DFT results

At the r²SCAN level, Zn and Ta co-doped wurtzite GaN (8.33% and 4.17% of cation sites, respectively) (σ = 0, single SQS configuration, Ga42Zn4Ta2N48) (remark: not checked against measurements) shows a static permittivity perpendicular to c (at fixed strain) of 10.14 and a static permittivity along c (at fixed strain) of 11.27.
According to r²SCAN, wurtzite GaN with B on 4.17% of the cation sites ((0001) film at +3% biaxial strain, one quasi-random Ga46B2N48 cell) (remark: not checked against measurements) has a static permittivity perpendicular to c (at fixed strain) of 10.96 and a static permittivity along c (at fixed strain) of 11.02.
According to LDA, gadolinium-doped wurtzite Al0.83Sc0.17N (8.33% of cation sites) (σ = 0, single SQS configuration, Al36Sc8Gd4N48) has a static permittivity perpendicular to c (at fixed strain) of 9.75 and a static permittivity along c (at fixed strain) of 12.77.
At the HSE06 level, Ga and Y co-doped wurtzite AlN (4.17% and 4.17% of cation sites, respectively) (σ = 0, single SQS configuration, Al44Ga2Y2N48) shows a static permittivity perpendicular to c (at fixed strain) of 8.12 and a static permittivity along c (at fixed strain) of 9.65.
According to GGA-PBEsol, wurtzite Al0.75Sc0.25N with Zn on 4.17% of the cation sites and Zr on 4.17% of the cation sites (stress-free, one quasi-random Al32Sc12Zr2Zn2N48 cell) has a static permittivity perpendicular to c (at fixed strain) of 10.12 and a static permittivity along c (at fixed strain) of 13.93.
According to HSE06, beryllium-doped wurtzite Zn0.67Mg0.33O (16.7% of cation sites) (σ = 0, single SQS configuration, Zn24Mg16Be8O48) (remark: not checked against measurements) has a static permittivity perpendicular to c (at fixed strain) of 7.47 and a static permittivity along c (at fixed strain) of 8.62.
At the r²SCAN level, wurtzite GaN with Nd on 16.7% of the cation sites (stress-free, one quasi-random Ga40Nd8N48 cell) (remark: not checked against measurements) shows a static permittivity perpendicular to c (at fixed strain) of 11.67 and a static permittivity along c (at fixed strain) of 13.43.
At the r2SCAN+rVV10 level, Ca and Zr co-doped wurtzite GaN (25% and 25% of cation sites, respectively) (σ = 0, single SQS configuration, Ga24Ca12Zr12N48) (remark: not checked against measurements) shows a static permittivity perpendicular to c (at fixed strain) of 11.91 and a static permittivity along c (at fixed strain) of 15.19.
According to HSE06, wurtzite GaN with Zn on 12.5% of the cation sites and Sn on 12.5% of the cation sites (stress-free, one quasi-random Ga36Zn6Sn6N48 cell) (remark: not checked against measurements) has a static permittivity perpendicular to c (at fixed strain) of 10.08 and a static permittivity along c (at fixed strain) of 11.40.
According to LDA, hexagonal wurtzite GaN having Be on 18.8% of its cation sites and compensating vacancies on 6.25% of its N sites (σ = 0, single SQS configuration, Ga39Be9N45) (remark: not checked against measurements) has a static permittivity perpendicular to c (at fixed strain) of 9.38 and a static permittivity along c (at fixed strain) of 10.57.
At the r²SCAN level, magnesium-doped wurtzite BeO (25% of cation sites) (σ = 0, single SQS configuration, Be36Mg12O48) (remark: not checked against measurements) shows a static permittivity perpendicular to c (at fixed strain) of 7.58, a static permittivity along c (at fixed strain) of 9.66, an optical permittivity perpendicular to c of 2.92 and an optical permittivity along c of 2.97.
At the LDA level, wurtzite Al0.75Sc0.25N with Zn on 2.08% of the cation sites and Zr on 2.08% of the cation sites (stress-free, one quasi-random Al34Sc12ZrZnN48 cell) shows a static permittivity perpendicular to c (at fixed strain) of 9.67 and a static permittivity along c (at fixed strain) of 12.98.
According to r2SCAN+rVV10, gadolinium-doped wurtzite GaN (33.3% of cation sites) (σ = 0, single SQS configuration, Ga32Gd16N48) (remark: not checked against measurements) has a static permittivity perpendicular to c (at fixed strain) of 11.98 and a static permittivity along c (at fixed strain) of 15.00.
According to LDA, dysprosium-doped wurtzite GaN (25% of cation sites) (σ = 0, single SQS configuration, Ga36Dy12N48) (remark: not checked against measurements) has a static permittivity perpendicular to c (at fixed strain) of 11.25 and a static permittivity along c (at fixed strain) of 13.65.
According to r2SCAN+rVV10, Mg and Ta co-doped wurtzite GaN (8.33% and 4.17% of cation sites, respectively) (σ = 0, single SQS configuration, Ga42Mg4Ta2N48) (remark: not checked against measurements) has a static permittivity perpendicular to c (at fixed strain) of 9.80 and a static permittivity along c (at fixed strain) of 10.94.
At the LDA level, hexagonal wurtzite GaN having Zn on 12.5% of its cation sites and compensating vacancies on 4.17% of its N sites (σ = 0, single SQS configuration, Ga42Zn6N46) (remark: not checked against measurements) shows a static permittivity perpendicular to c (at fixed strain) of 10.03 and a static permittivity along c (at fixed strain) of 10.98.
At the r²SCAN level, Zn and V co-doped wurtzite AlN (8.33% and 4.17% of cation sites, respectively) (σ = 0, single SQS configuration, Al42Zn4V2N48) shows a static permittivity perpendicular to c (at fixed strain) of 8.71 and a static permittivity along c (at fixed strain) of 10.27.
According to GGA-PBEsol, wurtzite AlN with P on 8.33% of the anion sites (stress-free, Al48P4N44 cell) has a static permittivity perpendicular to c (at fixed strain) of 9.02 and a static permittivity along c (at fixed strain) of 11.45.
According to LDA, arsenic-substituted AlN in the wurtzite structure at an anion-site concentration of 8.33% (unstrained Al48N44As4 supercell) has a static permittivity perpendicular to c (at fixed strain) of 9.05 and a static permittivity along c (at fixed strain) of 11.41.
According to GGA-PBEsol, arsenic-substituted Al0.67Sc0.33N in the wurtzite structure at an anion-site concentration of 2.08% (σ = 0, single SQS configuration, Al32Sc16N47As) has a static permittivity perpendicular to c (at fixed strain) of 10.34 and a static permittivity along c (at fixed strain) of 14.49.
At the r2SCAN+rVV10 level, gadolinium-doped wurtzite AlN (4.17% of cation sites) (σ = 0, single SQS configuration, Al46Gd2N48) shows a static permittivity perpendicular to c (at fixed strain) of 8.18 and a static permittivity along c (at fixed strain) of 9.67.
According to LDA, wurtzite Al0.67Sc0.33N with Gd on 4.17% of the cation sites (stress-free, one quasi-random Al30Sc16Gd2N48 cell) has a static permittivity perpendicular to c (at fixed strain) of 10.20 and a static permittivity along c (at fixed strain) of 14.52.
According to HSE06, hexagonal wurtzite Al0.83Sc0.17N with compensating cation and N vacancies at sublattice site fractions of 2.08% and 2.08% respectively (σ = 0, single SQS configuration, Al39Sc8N47) has a static permittivity perpendicular to c (at fixed strain) of 8.68 and a static permittivity along c (at fixed strain) of 11.26.
According to HSE06, wurtzite GaN with Zn on 16.7% of the cation sites and Ge on 16.7% of the cation sites (stress-free, one quasi-random Ga32Zn8Ge8N48 cell) (remark: not checked against measurements) has a static permittivity perpendicular to c (at fixed strain) of 9.77 and a static permittivity along c (at fixed strain) of 10.73.
According to GGA-PBEsol, lanthanum-doped wurtzite AlN (33.3% of cation sites) ((0001) thin film under -1% biaxial strain, one quasirandom Al32La16N48 supercell) (remark: not checked against measurements) has a static permittivity perpendicular to c (at fixed strain) of 16.82 and a static permittivity along c (at fixed strain) of 18.52.
At the HSE06 level, B and La co-doped wurtzite AlN (4.17% and 4.17% of cation sites, respectively) (σ = 0, single SQS configuration, Al44B2La2N48) shows a static permittivity perpendicular to c (at fixed strain) of 8.89 and a static permittivity along c (at fixed strain) of 10.43.
According to r2SCAN+rVV10, layer-ordered wurtzite AlN with Sc on 25% of cation sites, filling one basal plane after the next adjacent one (unstrained Al36Sc12N48 supercell) has a static permittivity perpendicular to c (at fixed strain) of 9.38 and a static permittivity along c (at fixed strain) of 10.30.
At the LDA level, Zn and Si co-doped wurtzite GaN (8.33% and 8.33% of cation sites, respectively) (σ = 0, single SQS configuration, Ga40Zn4Si4N48) (remark: not checked against measurements) shows a static permittivity perpendicular to c (at fixed strain) of 9.99 and a static permittivity along c (at fixed strain) of 11.09.
At the LDA level, gallium-doped wurtzite Al0.75Sc0.25N (8.33% of cation sites) ((0001) thin film under -2% biaxial strain, one quasirandom Al32Sc12Ga4N48 supercell) (remark: not checked against measurements) shows a static permittivity perpendicular to c (at fixed strain) of 9.35 and a static permittivity along c (at fixed strain) of 11.43.
At the HSE06 level, phosphorus-substituted Al0.75Sc0.25N in the wurtzite structure at an anion-site concentration of 8.33% (σ = 0, single SQS configuration, Al36Sc12P4N44) shows a static permittivity perpendicular to c (at fixed strain) of 9.86 and a static permittivity along c (at fixed strain) of 13.82.
According to r²SCAN, wurtzite ZnO with Ca on 25% of the cation sites (stress-free, one quasi-random Zn36Ca12O48 cell) (remark: not checked against measurements) has a static permittivity perpendicular to c (at fixed strain) of 8.42 and a static permittivity along c (at fixed strain) of 10.42.
At the GGA-PBEsol level, scandium-doped wurtzite AlN (41.7% of cation sites) ((0001) thin film under -2% biaxial strain, one quasirandom Al28Sc20N48 supercell) (remark: not checked against measurements) shows a static permittivity perpendicular to c (at fixed strain) of 10.18 and a static permittivity along c (at fixed strain) of 13.27.